Simulation summary

rhombohedral TiSiC₂ (#160), under uniaxial strain of +1% in the [0001] direction
functional: PET-OMat-S (machine-learned potential)
volume: 12.0 Å3/atom